First-principles data

HfZrO4 [Pc], interstitial O next to interstitial O, polar orthorhombic phase, Hf and Zr in alternate (001) planes, charge +1, spin 1/2, about C1 symmetry, nucleus: Zr with 7 O at 2.04 to 2.25 Å, 2.18 Å from the atom with the most spin by r2SCAN on HSE06 geometries (remark: this charge is never the stable one; the isotropic part lacks core polarization; in a test radical the isotropic part was over 25% off the all-electron value) → axial ⁹¹Zr hyperfine coupling b (A∥ = a + 2b) -0.56 MHz
monoclinic ZrO2 [P21/c], La on Zr's site, charge 0, spin 1/2, about C1 symmetry, nucleus: Zr with 7 O at 2.04 to 2.26 Å, 3.18 Å from the atom with the most spin by DD-PBE0 on HSE06 geometries (remark: a lower, rearranged state exists; the isotropic part lacks core polarization) → axial ⁹¹Zr hyperfine coupling b (A∥ = a + 2b) 0.14 MHz